Simulation summary

| Formula | Symmetry | Functional | Assured hole DOS mass m_dh calculated with the HSE06 hybrid functional [m₀] | Smallest in-plane principal hole effective mass (HSE06) [m₀] | Ratio of maximum to minimum in-plane hole effective mass in HSE06 |
|---|---|---|---|---|---|
| GeH | #164 | hybrid DFT (HSE06) | 0.51 | 0.17 | 1 |